Simulation summary

Task: estimate the r2SCAN with HSE06 band edges result for an arsenic-on-gallium antisite defect (As_Ga) in Ga27As26N (P1) (site 1a at 0.26 0.52 0.93) (remark: further charges may be stable).
Answer: FWHM at 300 K of the luminescence from electron capture by a centre of charge +2 0.22 eV

Q: What does r2SCAN+rVV10 give for a random alloy of TiTe1.485S0.515 (P-3m1)?
A: The volume is 25.8 A^3/atom.